First-principles data

Task: estimate the PBEsol on HSE06 geometries result for a vacancy of N in wurtzite GaN (P63mc) (charge +2, spin 1/2, about C3v symmetry, nucleus: Ga with 4 N at 1.94 to 1.95 Å, 3.25 Å from the atom with the most spin) (remark: this charge is never the stable one).
Answer: ⁶⁹Ga quadrupolar coupling constant C_Q -4.38 MHz and net spin within the atom's Voronoi cell 0.004 electrons

Q: What does PBEsol on HSE06 geometries give for Cr on Ga's site in beta-Ga2O3 (C2/m) (charge 0, spin 3/2, on the Ga site with 6 O at a mean 2.00 Å, about Cs symmetry, nucleus: Ga with 6 O at 1.94 to 2.09 Å, 3.04 Å from the atom with the most spin, mean of 2 alike)?
A: The ⁶⁹Ga quadrupolar coupling constant C_Q is 10.6 MHz and the net spin within the atom's Voronoi cell is 0.007 electrons.